First-principles data

formula; system; functional; remark; XPS chemical shift ΔE_b of the In 3d level relative to its mean in the defect-free film [eV]
amorphous In-Ga-Zn oxide (In:Ga:Zn = 2:3:1); "In atom (with a share of the trapped electrons; neighbours O at 2.17, 2.21, 2.22, 2.23 and 2.30 Å; nearest metal Ga at 2.84 Å; 1.88 Å from the defect) at an O vacancy (charge 0; the missing O was bonded to 1 In and 2 Ga; nearest metals Ga at 1.5 Å, In at 1.9 Å, Ga at 2.4 Å, Ga at 3.3 Å and Ga at 3.7 Å)"; r2SCAN ΔSCF; "not checked against measurements; a learned potential made the glass"; -0.43